Relaxed structures from a DFT study of CH3CH(CH3)OH adsorbed on Ru(0001) precovered with 4.9 C2H5 per nm²

They can include metastable forms and reference structures, such as a clean host or a free molecule. Learned potentials proposed many of the starting structures, and made any amorphous part.

A slab (C13H33ORu64), relaxed in rev-vdW-DF2 with the first 32 atoms held:
111
Lattice="10.8425 0 0 -5.4212 9.3898 0 0 0 25" pbc="T T F"
Ru 0 1.565 6
Ru 2.711 1.565 6
Ru 5.421 1.565 6
Ru 8.132 1.565 6
Ru -1.355 3.912 6
Ru 1.355 3.912 6
Ru 4.066 3.912 6
Ru 6.777 3.912 6
Ru -2.711 6.26 6
Ru 0 6.26 6
Ru 2.711 6.26 6
Ru 5.421 6.26 6
Ru -4.066 8.607 6
Ru -1.355 8.607 6
Ru 1.355 8.607 6
Ru 4.066 8.607 6
Ru 1.355 0.783 8.138
Ru 4.066 0.783 8.138
Ru 6.777 0.783 8.138
Ru 9.487 0.783 8.138
Ru 0 3.13 8.138
Ru 2.711 3.13 8.138
Ru 5.421 3.13 8.138
Ru 8.132 3.13 8.138
Ru -1.355 5.477 8.138
Ru 1.355 5.477 8.138
Ru 4.066 5.477 8.138
Ru 6.777 5.477 8.138
Ru -2.711 7.825 8.138
Ru 0 7.825 8.138
Ru 2.711 7.825 8.138
Ru 5.421 7.825 8.138
Ru 5.447 6.251 10.245
Ru 1.383 8.593 10.248
Ru 0.024 1.56 10.272
Ru 2.71 1.57 10.292
Ru 5.435 1.557 10.258
Ru 8.13 1.575 10.271
Ru -1.367 3.913 10.267
Ru 1.36 3.899 10.255
Ru 4.055 3.907 10.272
Ru 6.798 3.919 10.257
Ru -2.704 6.248 10.258
Ru -0.002 6.248 10.275
Ru 2.715 6.247 10.269
Ru -4.046 8.613 10.291
Ru -1.351 8.596 10.279
Ru 4.085 8.599 10.273
Ru 6.79 0.741 12.324
Ru 4.053 0.771 12.319
Ru 9.475 0.801 12.311
Ru 0.024 3.147 12.296
Ru 5.424 3.123 12.306
Ru 1.372 5.444 12.315
Ru 4.079 5.489 12.328
Ru -2.697 7.82 12.315
Ru 0.033 7.81 12.314
Ru 2.668 7.847 12.35
Ru 5.453 7.8 12.335
Ru 1.384 0.763 12.388
Ru 2.8 3.107 12.386
Ru 8.193 3.091 12.374
Ru -1.323 5.485 12.396
Ru 6.745 5.498 12.378
C 5.513 6.161 14.041
C 4.003 2.554 14.113
C 1.601 8.525 14.117
H 6.771 0.263 14.217
H 9.331 1.188 14.21
C 9.054 2.319 14.203
H 5.131 2.856 14.171
H 4.407 5.773 14.159
H 5.327 7.309 14.174
H 4.069 1.434 14.312
H 0.574 8.062 14.301
H -0.822 2.839 14.433
C -1.035 5.68 14.532
H 1.185 5.694 14.524
O 1.243 0.961 14.742
H 0.346 1.353 14.729
H -1.264 6.725 14.795
H -1.834 5.065 14.973
H -2.258 8.638 15.045
C 0.319 5.29 15.113
H 0.472 4.201 15.153
H 7.172 1.997 15.288
H 3.402 4.28 15.314
C 8.152 2.471 15.441
C 3.423 3.184 15.392
C 6.124 5.753 15.392
C 2.421 8.221 15.386
H 3.39 8.741 15.353
H 6.152 4.659 15.474
H 7.154 6.126 15.483
H 2.63 7.145 15.467
H -4.725 8.477 15.459
H 2.395 2.837 15.552
H 7.975 3.534 15.649
C -4.145 9.349 15.804
C -2.699 8.95 16.006
H 0.471 5.685 16.139
H 5.534 6.142 16.245
H 8.608 2.029 16.347
H 4.022 2.915 16.283
H 1.89 8.536 16.304
H 3.31 0.402 16.405
H -2.633 8.109 16.711
H -0.417 0.817 16.872
C 0.632 0.536 17.055
H 1.18 1.426 17.401
H -4.782 9.176 17.861

A slab (C13H33ORu64), relaxed in rev-vdW-DF2 with the first 32 atoms held:
111
Lattice="10.8425 0 0 -5.4212 9.3898 0 0 0 25" pbc="T T F"
Ru 0 1.565 6
Ru 2.711 1.565 6
Ru 5.421 1.565 6
Ru 8.132 1.565 6
Ru -1.355 3.912 6
Ru 1.355 3.912 6
Ru 4.066 3.912 6
Ru 6.777 3.912 6
Ru -2.711 6.26 6
Ru 0 6.26 6
Ru 2.711 6.26 6
Ru 5.421 6.26 6
Ru -4.066 8.607 6
Ru -1.355 8.607 6
Ru 1.355 8.607 6
Ru 4.066 8.607 6
Ru 1.355 0.783 8.138
Ru 4.066 0.783 8.138
Ru 6.777 0.783 8.138
Ru 9.487 0.783 8.138
Ru 0 3.13 8.138
Ru 2.711 3.13 8.138
Ru 5.421 3.13 8.138
Ru 8.132 3.13 8.138
Ru -1.355 5.477 8.138
Ru 1.355 5.477 8.138
Ru 4.066 5.477 8.138
Ru 6.777 5.477 8.138
Ru -2.711 7.825 8.138
Ru 0 7.825 8.138
Ru 2.711 7.825 8.138
Ru 5.421 7.825 8.138
Ru 5.421 1.584 10.246
Ru -1.345 3.915 10.237
Ru 5.43 6.283 10.243
Ru 8.148 1.547 10.261
Ru 0.004 1.552 10.283
Ru 2.714 1.568 10.282
Ru 1.354 3.91 10.287
Ru 4.067 3.906 10.261
Ru 6.779 3.921 10.261
Ru 0.002 6.249 10.268
Ru -2.694 6.251 10.269
Ru 2.716 6.269 10.277
Ru -4.07 8.615 10.29
Ru -1.357 8.616 10.273
Ru 1.379 8.6 10.288
Ru 4.08 8.6 10.253
Ru 4.079 0.822 12.332
Ru 6.765 0.808 12.311
Ru 0.004 3.133 12.332
Ru 2.704 3.144 12.314
Ru 8.155 3.132 12.302
Ru 1.374 5.462 12.334
Ru 4.073 5.468 12.321
Ru 6.755 5.484 12.325
Ru -2.708 7.807 12.339
Ru 0.006 7.814 12.302
Ru 1.355 0.814 12.37
Ru 9.477 0.854 12.367
Ru 5.42 3.072 12.355
Ru -1.346 5.557 12.357
Ru 2.681 7.812 12.401
Ru 5.42 7.769 12.389
C 5.524 1.782 14.105
C 9.367 2.208 14.073
H 8.544 3.046 14.14
H 6.323 5.546 14.137
C 5.492 6.383 14.068
C -1.435 6.782 14.133
H 6.428 1.068 14.214
H -0.529 2.838 14.249
H 4.548 5.728 14.2
H -2.308 7.548 14.223
H 4.657 1.058 14.287
H -0.542 7.449 14.341
H 1.222 5.685 14.513
C 2.259 7.657 14.531
H -3.719 9.231 14.614
O 1.342 0.747 14.749
H 1.442 8.358 14.772
H 2.99 1.989 14.932
H 3.163 8.078 14.992
C 1.943 6.29 15.129
H 2.833 5.657 15.247
H 6.507 3.311 15.311
H -2.547 5.313 15.308
H 8.196 0.897 15.369
C 9.146 1.448 15.39
C 5.615 2.67 15.362
H 4.739 3.332 15.436
H -0.787 5.16 15.45
C -1.61 5.884 15.373
C 5.664 7.045 15.448
H 9.959 0.729 15.552
C 2.262 1.498 15.604
H 0.991 3.246 15.607
H -4.138 7.38 15.577
H 5.013 7.92 15.567
H -1.864 9.182 16.002
H 1.452 6.371 16.119
H 5.679 2.069 16.288
H 9.12 2.139 16.254
C 1.479 2.575 16.328
H 5.445 6.339 16.271
H -1.628 6.475 16.309
C 2.961 0.538 16.553
H 2.17 3.182 16.933
H 0.719 2.14 16.994
H 2.223 0.007 17.176
H 3.642 1.086 17.22

A slab (C13H33ORu64), relaxed in rev-vdW-DF2 with the first 32 atoms held:
111
Lattice="10.8425 0 0 -5.4212 9.3898 0 0 0 25" pbc="T T F"
Ru 0 1.565 6
Ru 2.711 1.565 6
Ru 5.421 1.565 6
Ru 8.132 1.565 6
Ru -1.355 3.912 6
Ru 1.355 3.912 6
Ru 4.066 3.912 6
Ru 6.777 3.912 6
Ru -2.711 6.26 6
Ru 0 6.26 6
Ru 2.711 6.26 6
Ru 5.421 6.26 6
Ru -4.066 8.607 6
Ru -1.355 8.607 6
Ru 1.355 8.607 6
Ru 4.066 8.607 6
Ru 1.355 0.783 8.138
Ru 4.066 0.783 8.138
Ru 6.777 0.783 8.138
Ru 9.487 0.783 8.138
Ru 0 3.13 8.138
Ru 2.711 3.13 8.138
Ru 5.421 3.13 8.138
Ru 8.132 3.13 8.138
Ru -1.355 5.477 8.138
Ru 1.355 5.477 8.138
Ru 4.066 5.477 8.138
Ru 6.777 5.477 8.138
Ru -2.711 7.825 8.138
Ru 0 7.825 8.138
Ru 2.711 7.825 8.138
Ru 5.421 7.825 8.138
Ru 6.793 3.911 10.248
Ru 1.384 8.602 10.248
Ru 0.032 1.556 10.273
Ru 2.71 1.571 10.284
Ru 5.442 1.561 10.254
Ru 8.132 1.579 10.267
Ru -1.362 3.911 10.265
Ru 1.361 3.907 10.257
Ru 4.054 3.912 10.255
Ru -2.694 6.248 10.273
Ru -0.001 6.247 10.277
Ru 2.724 6.246 10.269
Ru 5.416 6.252 10.264
Ru -4.051 8.612 10.292
Ru -1.355 8.594 10.273
Ru 4.082 8.592 10.273
Ru 4.049 0.782 12.313
Ru 6.796 0.767 12.327
Ru 9.495 0.793 12.316
Ru 0.012 3.141 12.319
Ru 5.423 3.134 12.304
Ru 1.389 5.448 12.319
Ru 6.805 5.463 12.311
Ru -2.712 7.818 12.311
Ru 0.034 7.82 12.306
Ru 5.445 7.774 12.349
Ru 1.406 0.755 12.377
Ru 2.801 3.124 12.372
Ru 8.213 3.091 12.372
Ru -1.309 5.504 12.405
Ru 4.111 5.527 12.385
Ru 2.656 7.856 12.363
C 9.264 2.364 14.097
C 3.967 2.53 14.084
C 1.53 8.612 14.082
H 6.702 0.374 14.152
H 9.468 1.204 14.156
H 5.082 2.85 14.18
H 0.483 8.17 14.237
H 4.052 1.406 14.266
H -0.529 2.781 14.277
C 4.843 6.324 14.254
H 5.145 7.44 14.269
H 6.876 5.373 14.392
C -1.101 5.875 14.53
H 0.362 0.412 14.595
H 1.103 5.719 14.613
H -1.265 6.954 14.705
O 1.277 0.618 14.901
H 3.927 6.372 14.865
H -1.961 5.37 14.996
C 5.935 5.548 14.986
H -3.657 7.992 15.058
C 0.195 5.43 15.2
C 3.292 3.118 15.338
H 3.211 4.21 15.256
H 0.253 4.34 15.325
H 5.587 4.553 15.288
H 7.505 2.112 15.367
C 8.494 2.593 15.41
H 2.281 2.707 15.45
C 2.221 8.396 15.438
H 3.21 8.875 15.445
H -1.598 9.271 15.477
H 8.333 3.663 15.59
H 2.359 7.326 15.643
C -3.717 8.878 15.722
H 6.292 6.073 15.892
H 0.33 5.887 16.201
H 9.043 2.184 16.279
H 3.865 2.879 16.254
H 1.629 8.822 16.269
C -2.337 9.16 16.283
H 5.111 8.407 16.417
C -4.741 8.657 16.826
H 3.082 0.679 16.902
H -2.023 8.31 16.908
H 0.585 0.179 17.438
H -4.429 7.831 17.484

A slab (C13H33ORu64), relaxed in rev-vdW-DF2 with the first 32 atoms held:
111
Lattice="10.8425 0 0 -5.4212 9.3898 0 0 0 25" pbc="T T F"
Ru 0 1.565 6
Ru 2.711 1.565 6
Ru 5.421 1.565 6
Ru 8.132 1.565 6
Ru -1.355 3.912 6
Ru 1.355 3.912 6
Ru 4.066 3.912 6
Ru 6.777 3.912 6
Ru -2.711 6.26 6
Ru 0 6.26 6
Ru 2.711 6.26 6
Ru 5.421 6.26 6
Ru -4.066 8.607 6
Ru -1.355 8.607 6
Ru 1.355 8.607 6
Ru 4.066 8.607 6
Ru 1.355 0.783 8.138
Ru 4.066 0.783 8.138
Ru 6.777 0.783 8.138
Ru 9.487 0.783 8.138
Ru 0 3.13 8.138
Ru 2.711 3.13 8.138
Ru 5.421 3.13 8.138
Ru 8.132 3.13 8.138
Ru -1.355 5.477 8.138
Ru 1.355 5.477 8.138
Ru 4.066 5.477 8.138
Ru 6.777 5.477 8.138
Ru -2.711 7.825 8.138
Ru 0 7.825 8.138
Ru 2.711 7.825 8.138
Ru 5.421 7.825 8.138
Ru 0.03 6.243 10.246
Ru 5.448 6.251 10.244
Ru 0.025 1.558 10.269
Ru 2.711 1.569 10.289
Ru 5.439 1.556 10.272
Ru 8.129 1.573 10.268
Ru -1.367 3.901 10.264
Ru 1.365 3.911 10.263
Ru 4.055 3.905 10.274
Ru 6.789 3.916 10.255
Ru 2.706 6.247 10.26
Ru -2.721 6.251 10.26
Ru -4.048 8.607 10.279
Ru -1.348 8.608 10.276
Ru 1.377 8.591 10.277
Ru 4.074 8.6 10.284
Ru 6.8 0.741 12.346
Ru 4.059 0.783 12.324
Ru 9.496 0.8 12.294
Ru 0.002 3.135 12.31
Ru 5.422 3.127 12.315
Ru -1.362 5.481 12.316
Ru 4.066 5.49 12.323
Ru -2.706 7.825 12.302
Ru -0.009 7.787 12.313
Ru 5.454 7.798 12.335
Ru 1.391 0.745 12.375
Ru 2.799 3.109 12.378
Ru 8.203 3.102 12.361
Ru 1.303 5.495 12.387
Ru 6.735 5.496 12.377
Ru 2.674 7.877 12.388
C 5.507 6.147 14.045
C 4.016 2.538 14.099
C 9.336 2.539 14.116
C 0.054 6.03 14.101
H 9.497 1.416 14.241
H 5.152 2.83 14.162
H -0.433 2.973 14.213
H -1.032 5.606 14.194
H 4.397 5.784 14.169
H 5.356 7.293 14.189
H 7.206 0.457 14.288
H 4.082 1.412 14.285
H -0.16 7.138 14.262
C 2.135 8.745 14.319
O 1.372 0.859 14.75
H 1.237 8.237 14.693
H 0.509 1.312 14.825
H -2.205 8.378 14.918
H 4.153 9.086 15.144
H 3.472 4.241 15.35
C 8.641 2.99 15.412
C 3.465 3.144 15.4
H -2.309 4.083 15.428
H 0.822 4.461 15.412
H 6.172 4.608 15.433
C 0.716 5.555 15.404
C 6.147 5.704 15.373
H 7.183 6.066 15.441
C 3.182 8.666 15.437
H 7.632 2.556 15.477
H 1.725 5.981 15.501
H -4.623 8.413 15.545
H 2.431 2.818 15.565
H 3.364 7.609 15.694
C -3.967 9.256 15.819
C -2.536 8.768 15.898
H 3.566 0.192 16.193
H 5.585 6.083 16.25
H 9.204 2.687 16.315
H 4.067 2.836 16.277
H 0.129 5.855 16.293
H 2.844 9.177 16.358
H -2.46 7.96 16.641
H -0.069 0.859 17.018
C 0.965 0.492 17.116
H 1.611 1.333 17.41
H -4.444 9.134 17.922

A slab (C13H33ORu64), relaxed in rev-vdW-DF2 with the first 32 atoms held:
111
Lattice="10.8425 0 0 -5.4212 9.3898 0 0 0 25" pbc="T T F"
Ru 0 1.565 6
Ru 2.711 1.565 6
Ru 5.421 1.565 6
Ru 8.132 1.565 6
Ru -1.355 3.912 6
Ru 1.355 3.912 6
Ru 4.066 3.912 6
Ru 6.777 3.912 6
Ru -2.711 6.26 6
Ru 0 6.26 6
Ru 2.711 6.26 6
Ru 5.421 6.26 6
Ru -4.066 8.607 6
Ru -1.355 8.607 6
Ru 1.355 8.607 6
Ru 4.066 8.607 6
Ru 1.355 0.783 8.138
Ru 4.066 0.783 8.138
Ru 6.777 0.783 8.138
Ru 9.487 0.783 8.138
Ru 0 3.13 8.138
Ru 2.711 3.13 8.138
Ru 5.421 3.13 8.138
Ru 8.132 3.13 8.138
Ru -1.355 5.477 8.138
Ru 1.355 5.477 8.138
Ru 4.066 5.477 8.138
Ru 6.777 5.477 8.138
Ru -2.711 7.825 8.138
Ru 0 7.825 8.138
Ru 2.711 7.825 8.138
Ru 5.421 7.825 8.138
Ru 2.729 1.551 10.246
Ru -1.343 3.904 10.232
Ru 5.432 6.259 10.249
Ru 8.148 1.549 10.263
Ru -0.008 1.573 10.274
Ru 5.436 1.578 10.266
Ru 1.337 3.915 10.254
Ru 4.091 3.91 10.278
Ru 6.771 3.921 10.256
Ru 0.021 6.248 10.281
Ru 2.705 6.246 10.269
Ru -2.72 6.263 10.267
Ru -4.052 8.583 10.28
Ru -1.36 8.598 10.284
Ru 1.364 8.599 10.279
Ru 4.079 8.604 10.28
Ru 1.32 0.779 12.307
Ru 4.123 0.796 12.326
Ru 6.806 0.77 12.319
Ru 9.498 0.754 12.319
Ru 2.684 3.143 12.293
Ru 8.146 3.123 12.315
Ru -1.348 5.472 12.321
Ru 4.12 5.472 12.324
Ru -0.011 7.826 12.308
Ru 5.428 7.811 12.319
Ru 0.069 3.095 12.361
Ru 5.417 3.057 12.398
Ru 6.845 5.415 12.392
Ru 1.423 5.53 12.393
Ru 2.746 7.788 12.372
Ru -2.691 7.85 12.41
C 1.179 2.495 14.11
H 8.257 3.526 14.148
C 7.987 4.668 14.065
H 2.265 2.859 14.217
H -1.806 5.129 14.22
H 4.206 1.23 14.279
H 1.257 1.382 14.318
C 5.029 2.029 14.283
C 2.079 6.4 14.275
H 2.425 7.506 14.286
H 6.788 0.665 14.495
H 4.103 5.501 14.521
C -2.623 8.204 14.546
H -2.805 9.274 14.732
H -0.45 8.194 14.833
H 4.618 8.986 14.751
H 4.529 2.821 14.871
H 1.142 6.488 14.851
H -3.522 7.701 14.935
C 6.2 1.433 15.065
C 3.128 5.618 15.064
C 0.44 3.074 15.333
H 0.341 4.167 15.256
H 2.777 4.607 15.311
H -1.237 6.689 15.341
C -1.367 7.781 15.302
H 6.926 2.199 15.368
H -0.561 2.628 15.41
H 6.282 4.389 15.391
C 7.249 4.91 15.394
O 10.475 0.013 15.532
H 7.052 5.978 15.549
H 5.858 0.9 15.972
H 3.396 6.124 16.01
H 0.979 2.835 16.268
H 7.84 4.546 16.256
H -1.377 8.148 16.348
H 2.666 8.458 16.395
H 5.02 7.552 16.482
C 4.816 8.618 16.709
C 3.372 8.769 17.18
H 8.588 0.434 17.422
H -3.998 8.972 17.373
C -5.024 9.093 17.749
H 0.231 0.768 17.973
H 3.179 8.159 18.076
H 5.714 8.521 18.683

A slab (C10H25Ru64), relaxed in rev-vdW-DF2 with the first 32 atoms held:
99
Lattice="10.8425 0 0 -5.4212 9.3898 0 0 0 25" pbc="T T F"
Ru 0 1.565 6
Ru 2.711 1.565 6
Ru 5.421 1.565 6
Ru 8.132 1.565 6
Ru -1.355 3.912 6
Ru 1.355 3.912 6
Ru 4.066 3.912 6
Ru 6.777 3.912 6
Ru -2.711 6.26 6
Ru 0 6.26 6
Ru 2.711 6.26 6
Ru 5.421 6.26 6
Ru -4.066 8.607 6
Ru -1.355 8.607 6
Ru 1.355 8.607 6
Ru 4.066 8.607 6
Ru 1.355 0.783 8.138
Ru 4.066 0.783 8.138
Ru 6.777 0.783 8.138
Ru 9.487 0.783 8.138
Ru 0 3.13 8.138
Ru 2.711 3.13 8.138
Ru 5.421 3.13 8.138
Ru 8.132 3.13 8.138
Ru -1.355 5.477 8.138
Ru 1.355 5.477 8.138
Ru 4.066 5.477 8.138
Ru 6.777 5.477 8.138
Ru -2.711 7.825 8.138
Ru 0 7.825 8.138
Ru 2.711 7.825 8.138
Ru 5.421 7.825 8.138
Ru 5.423 1.584 10.247
Ru -1.349 3.912 10.239
Ru 5.428 6.277 10.243
Ru 8.142 1.549 10.271
Ru 0.009 1.552 10.278
Ru 2.71 1.567 10.274
Ru 1.358 3.914 10.284
Ru 4.072 3.907 10.263
Ru 6.782 3.916 10.27
Ru -2.694 6.247 10.267
Ru 0.002 6.246 10.27
Ru 2.718 6.27 10.278
Ru -4.071 8.615 10.268
Ru -1.354 8.617 10.27
Ru 1.377 8.604 10.291
Ru 4.077 8.6 10.252
Ru 1.365 0.778 12.327
Ru 4.053 0.827 12.346
Ru 6.76 0.807 12.329
Ru 0.009 3.115 12.341
Ru 2.692 3.125 12.316
Ru 8.152 3.131 12.321
Ru 1.376 5.465 12.336
Ru 4.075 5.471 12.324
Ru 6.755 5.486 12.327
Ru -2.712 7.819 12.326
Ru 0 7.809 12.302
Ru 9.504 0.853 12.374
Ru 5.412 3.073 12.361
Ru -1.355 5.561 12.358
Ru 2.68 7.812 12.398
Ru 5.428 7.789 12.385
C 5.399 1.748 14.094
C 9.485 2.243 14.065
H 6.378 5.608 14.148
C 5.535 6.433 14.08
C -1.436 6.837 14.118
H 4.515 1.012 14.247
H 6.311 1.057 14.247
H -0.454 2.962 14.214
H 8.592 2.985 14.193
H -2.288 7.612 14.227
H 4.608 5.783 14.255
H -0.528 7.492 14.316
H 1.216 5.671 14.464
C 2.269 7.641 14.523
H 1.466 8.351 14.782
H 3.184 8.038 14.983
C 1.941 6.265 15.091
H 2.827 5.626 15.207
H -2.541 5.375 15.309
H 8.585 0.79 15.431
H 10.366 0.81 15.445
C 9.469 1.441 15.378
C 5.366 2.622 15.363
H 4.452 3.234 15.379
H 6.231 3.303 15.386
H -0.78 5.198 15.419
C -1.594 5.933 15.357
C 5.756 7.179 15.409
H -4.144 7.745 15.382
H 4.949 7.898 15.597
H 1.438 6.327 16.076
H 5.387 2.006 16.28
H 9.454 2.113 16.256
H -1.591 6.525 16.291
H 5.792 6.48 16.265
